HgIn4Se9Zn2 (P1) by r2SCAN+rVV10 → net magnetic moment μ 0.0 μB per atom
cubic Ca2Ge by r2SCAN meta-GGA → net magnetic moment μ 0.0 μB per atom
Co2P (Pnma) by DFT (PBEsol) → net magnetic moment μ 0.0 μB per atom
NiInC (P42/mmc) by r2SCAN meta-GGA → net magnetic moment μ 0.0 μB per atom